{"compound": "Ta3Ru4Cu", "space_group": "Pmmm", "method": "revTPSS", "density [g/cm³]": 14.18, "states at Fermi level [per eV per atom]": 0.36}
{"compound": "Nd3MnBi5", "space_group": "P63/mcm, #193", "method": "r2SCAN+rVV10", "width of the hyperbolic range of photon energy [eV]": 0.00, "chroma C*": 2, "lightness L*": 78.2, "redness a*": -1, "yellowness b*": 2, "least plasma energy over polarisations [eV]": 2.23}
{"compound": "LiNb3O8", "space_group": "P21/c", "method": "r²SCAN", "lattice thermal conductivity along a at 300 K by the Boltzmann equation in r2SCAN [W/(m K)]": 2.42, "lattice thermal conductivity along b at 300 K by the Boltzmann equation in r2SCAN [W/(m K)]": 3.41, "lattice thermal conductivity along c at 300 K by the Boltzmann equation in r2SCAN [W/(m K)]": 2.37, "free path beyond which half of the heat is carried at 300 K by the Boltzmann equation in r2SCAN [nm]": 23.8, "mean lattice thermal conductivity with one isotope of each element at 300 K by the Boltzmann equation in r2SCAN [W/(m K)]": 2.70, "share of the heat-carrying phonons' scattering that is by four-phonon collisions at 300 K by the Boltzmann equation in r2SCAN [%]": 6.9}
{"compound": "KCu4Se3", "space_group": "P4/mmm, #123", "method": "r²SCAN", "formation energy [eV per atom]": -0.45}